First-principles data

Q: What does DFT-r2SCAN give for Ti<sub>4</sub>BBi (space group P2<sub>1</sub>/m, No. 11)?
A: The d ln μ/d ln V of the magnetic moment μ is 2.31 and the incompressibility K is 110 GPa.